Computed values

At the AM05 level, Hf6Mo3TlIn2 in Cmmm (remark: doubtful: it includes the strain energy of another functional's geometry) shows a ΔE$_{mix}$ vs. P4/mmm Hf$_2$MoIn and P4/mmm Hf$_2$MoTl of 1.147 meV/atom.